First-principles data

## GeSbO3(AsO4) (P21)
G0W0 from r2SCAN results
calculated fundamental band gap from G₀W₀: 5.22 eV

## TaVC2 (R-3m)
PBEsol results
magnetization M: 0.00 μ_B/atom

## Ca5Te3 (I4/mmm)
r2SCAN+rVV10 results
E_f: -1.35 eV per atom

## YSiO (R-3m)
PBEsol results
magnetization M: 0.00 μ_B/atom

## CuV(PO4)2 (P2_1/m)
r2SCAN results
remark: the magnetic order is undecided
magnetization M: 0.00 μ_B/atom

## Fe2Ni13Te (P4/mmm)
r2SCAN results
magnetization M: 0.91 μ_B/atom

## YBi11W4Te4O42 (P1), neutral O vacancy, O-rich
r2SCAN+U results
formation enthalpy: 1.67 eV

## LiGdMg2(BF4)8 (P-1)
r2SCAN+rVV10 results
atomic volume: 11.1 Å³/atom

## Ta2W6CoAl (Cmmm)
r2SCAN results
magnetovolume expansion: 0.31 %
magnetic deformation parameter (Σ_M): 0.10 %

## Tm5Te8 (R-3m)
r2SCAN+rVV10 results
remark: 4f levels left out
calculated VBM–CBM gap: 0.00 eV

## LiTaN2 (R-3m)
r2SCAN results
E_f: -1.23 eV per atom

## FeCo4As4 (I4/m)
r2SCAN results
atomic volume: 14.8 Å³/atom